When a Ta atom (in Cl4Ta; bonded to 4 Cl, and to Si of the surface) of reacted TaCl5 (split into Cl4Ta (on Si) and Cl (on Si)) on bare Si(100), with buckled dimers (p(2×2)) (coverage 0.85 per nm²) is calculated with r2SCAN ΔSCF on r2SCAN+rVV10 geometries (remark: not checked against measurements; other products may be lower; less sure for a transition metal in a compound), the Ta 4f7/2 CLS in the initial-state approximation, relative to Ta bonded to 5 Cl in an isolated TaCl5 molecule is -0.80 eV.

When a Ta atom (in C6H21HfN3O4Ta; bonded to 4 O, and to 2 O of the surface) of the adsorbed product of the step Ta-O-H* + Hf(NMe2)4 → Ta-O-Hf(NMe2)3* + HNMe2 (earlier: TaCl5 binds at O-H and loses Cl as HCl, then H2O replaces the grafted group's Cl with OH, releasing HCl (four times)) on α-cristobalite SiO2(101) slab with single (Q3) silanols at a coverage of 4.9 nm⁻² (surface coverage 0.61 nm⁻²) is calculated with r2SCAN ΔSCF on r2SCAN+rVV10 geometries (remark: not checked against measurements; the product may have lower forms; less sure for a transition metal in a compound), the Ta 4f7/2 CLS in the initial-state approximation, relative to Ta bonded to 5 Cl in an isolated TaCl5 molecule is -1.71 eV.